When hexagonal-diamond Ge in P63/mmc (+3% shear strain between [0001] and [11-20]) is calculated with GFN1-xTB (tight binding), the computed band gap is 0.00 eV.
When HgZnSe2 in Pna21 is calculated with DD-RSH-CAM, the computed band gap is 1.34 eV.
We ran WC on Ta2HfB6 in P6/mmm and found that its computed band gap is 0.00 eV.
We ran hybrid DFT (HSE06) on PbB2HfSe6 in R-3 and found that its computed band gap is 1.84 eV.
We ran TM on Ag2CdSiTe4 in I-42m and found that its computed band gap is 0.46 eV.
We ran DD-r2SCANH on BiGaO3 in Pcca (ε_[001] = +1.2%, uniaxial) and found that its computed band gap is 3.84 eV.
We ran optPBE-vdW on ordered BCl1.5I1.5 in P-6 (under 1.5 GPa) and found that its computed band gap is 2.42 eV.
We ran r2SCANh on Cd2SiS4 in I-42m (ε_[100] = +1%, uniaxial) and found that its computed band gap is 3.20 eV.
We ran DSH on BaMgSbF in P4/nmm and found that its computed band gap is 2.09 eV.
When AlTe in C2/m is calculated with r2SCAN+rVV10, the computed band gap is 1.74 eV.
When Rh2FeGa in P4/mmm is calculated with DFT (r2SCAN), the computed band gap is 0.00 eV.
When MgLa2SiO6 in I4/m is calculated with DD-r2SCANH, the computed band gap is 5.72 eV.
We ran DFT-PBEsol on Nb2Cu in P2_1/m and found that its computed band gap is 0.00 eV.
We ran hybrid DFT (HSE06) on RbTlI2 in R3m and found that its computed band gap is 3.67 eV.
When BeCN2 in I-4m2 ((001) plane strained biaxially by +4.5%) is calculated with DD-r2SCANH, the computed band gap is 6.52 eV.
When MgCd2HgSe4 in I-42m ((001) plane strained biaxially by +2.4%) is calculated with hybrid DFT (HSE06), the computed band gap is 1.41 eV.
We ran hybrid DFT (HSE06) on V2IrC in R3m (ε_[11-20] = -0.5%, uniaxial) and found that its computed band gap is 0.00 eV.
When Ba2LaFeO6 in Fm-3m is calculated with DFT-PBEsol (remark: not the ground state; doubtful: two programs disagree under PBEsol), the computed band gap is 0.52 eV.
When CrWCu8 in P2/m is calculated with hybrid DFT (HSE06), the computed band gap is 0.00 eV.
We ran r2SCAN+rVV10 on PbCdSn2Se4 in C2/m and found that its computed band gap is 0.48 eV.
When Mg2ScTaO6 in R3 is calculated with HSEsol, the computed band gap is 5.98 eV.
We ran CAM-B3LYP on LiSrSb in P-6m2 and found that its computed band gap is 3.28 eV.
When Li2Hg2PSb in R3m (on the lattice of Li2Cd2PSb) is calculated with hybrid DFT (HSE06), the computed band gap is 0.00 eV.
When CdHg2Zn2O5 in R3m is calculated with HISS+SOC, the computed band gap is 1.14 eV.